Crystal	Space group	Case	Method	Result
radium gallium chloride (RaGa2Cl8)	I-4, no. 82	-	optB86b-vdW	calculated density 3.29 g cm⁻³; signed distance to the hull of all other phases (positive above) 10 meV per atom
tungsten rhenium oxide (WReO4)	P2/c, no. 13	-	DFT-r2SCAN	volume 10.6 A^3/atom
MnFe2N	I4/mmm	transition: Curie	PBE force theorem, mean field	mean-field Curie temperature from the magnetic force theorem 1675 K
Ba2EuMg3Cu3	Amm2	-	DFT-PBE	volume 27.3 A^3/atom